Within PBEsol on HSE06 geometries, Cl incorporated on the C sublattice complexed with vanadium incorporated on the Si sublattice in 4H-silicon carbide (4H polytype, charge +3, spin 1/2, on the quasi-cubic site of C and the quasi-cubic site of Si, about Cs symmetry, nucleus: Cl with 3 Si at 2.30 to 2.31 Å and 1 V at 2.47 Å, part of the defect, 2.47 Å from the atom with the most spin) (remark: the isotropic part lacks core polarization; in a test radical the isotropic part was over 25% off the all-electron value) is found to have an isotropic ³⁵Cl hyperfine coupling a of -3.73 MHz and an axial ³⁵Cl hyperfine coupling b (A∥ = a + 2b) of -0.51 MHz.

Within r2SCAN on HSE06 geometries, Ca incorporated on the Zr sublattice complexed with Cl incorporated on the O sublattice in baddeleyite (zirconia) (charge -2, spin 1/2, on the O site with 3 Zr at a mean 2.09 Å, about C1 symmetry, nucleus: Cl with 2 Zr at 2.44 to 2.47 Å, 3 O at 2.62 to 2.78 Å and 1 Ca at 2.66 Å, part of the defect, 2.47 Å from the atom with the most spin) (remark: the isotropic part lacks core polarization; in a test radical the isotropic part was over 25% off the all-electron value) is found to have an isotropic ³⁵Cl hyperfine coupling a of -1.16 MHz and an axial ³⁵Cl hyperfine coupling b (A∥ = a + 2b) of -0.23 MHz.

Cl incorporated on the O sublattice complexed with F incorporated on the O sublattice in corundum (alumina) (charge +1, spin 1/2, about C1 symmetry, nucleus: Cl with 4 Al at 2.17 to 2.30 Å, part of the defect, 3.86 Å from the atom with the most spin) was studied in DD-PBE0 on HSE06 geometries (remark: this charge is never the stable one; the isotropic part lacks core polarization), where its isotropic ³⁵Cl hyperfine coupling a equals 36.7 MHz and its axial ³⁵Cl hyperfine coupling b (A∥ = a + 2b) equals 1.35 MHz.